Br4 Rb2 Te1 (No. 139), in the Rb2SeBr4 lattice by PET-OMat-S (machine-learned potential) (remark: without LO-TO splitting) → highest phonon wavenumber at q = 0 (without LO–TO splitting) 157 cm⁻¹
SrSn2Ge2 (P-3m1) by r2SCAN → phonon-induced electrical resistivity parallel to the basal plane at 300 K 23.69 micro-ohm cm, phonon-limited electrical resistivity ρc at 300 K 264.5 micro-ohm cm, λep 0.427, electron mean free path (EMFP) at 300 K 8.825 nm
Ag1 Au3 (No. 187) by PBEsol → phonon-induced electrical resistivity parallel to the basal plane at 300 K 2.715 micro-ohm cm, phonon-limited electrical resistivity ρc at 300 K 4.003 micro-ohm cm, λep 0.199, electron mean free path (EMFP) at 300 K 29.98 nm
Cu2 La1 Ni1 (No. 160) by PBEsol → average volume per atom 17.4 Å^3/atom
MgCdZn2Te2S2 (P2) by r2SCAN+D3(BJ) → one-third of the trace of the high-frequency dielectric tensor 6.106, isotropically averaged refractive index n(λ → ∞) 2.471
Mg1 P4 (No. 14), P = 5 GPa by LDA → calculated lowest direct bandgap 0.403 eV
Ge1 Li1 Rh1 Zr1 (No. 216) by PBEsol+DMFT → largest screened d-shell local moment in the paramagnetic phase 0.036 μB, max. instantaneous d moment 1.206 μB
Na2MoBr6 (R-3), -4.5% uniaxial strain along [11-20] by rVV10 → average volume per atom 28.0 Å^3/atom
ordered EuFe2As0.5P1.5 (No. 38) by PET-OMat-S (machine-learned potential) (remark: without LO-TO splitting) → highest phonon wavenumber at q = 0 (without LO–TO splitting) 403 cm⁻¹
Cu4 Hg1 (No. 87) by PET-OMAD-S (machine-learned potential) → incompressibility 138 GPa
GeSe2 (P63mc) by r2SCAN+rVV10 → density of states within about 0.2 eV of the Fermi energy 0.199 states/eV per atom
AlS (Fmm2) by r2SCAN+D3(BJ) → E_form -1.06 eV atom⁻¹